Calculated properties

## gaseous SnH2Br, name: bromodihydridotin
PBE0-D3(BJ)//ωB97X-D3(BJ) results
remark: not checked against measurements
vertical ionization energy: 8.57 eV
adiabatic ionization energy: 7.73 eV
vertical electron affinity: 1.83 eV
adiabatic electron affinity: 2.54 eV
anion vertical detachment energy: 2.97 eV

## gaseous HfO2, name: hafnium dioxide
PBE0-D3(BJ)//ωB97X-D3(BJ) results
remark: not checked against measurements
vertical ionization energy: 9.01 eV
vertical electron affinity: 2.09 eV
adiabatic electron affinity: 2.10 eV
anion vertical detachment energy: 2.24 eV

## gaseous SiCl(NHMe), name: chloro(methylamido)silicon
PBE0-D3(BJ)//ωB97X-D3(BJ) results
remark: not checked against measurements
vertical ionization energy: 9.18 eV
adiabatic ionization energy: 8.62 eV
adiabatic electron affinity: 0.28 eV
anion vertical detachment energy: 1.24 eV

## gaseous SiH3(OiPr), name: isopropoxysilane
r2SCAN-D4//ωB97X-D3(BJ) results
remark: not checked against measurements
vertical ionization energy: 9.80 eV
adiabatic ionization energy: 9.37 eV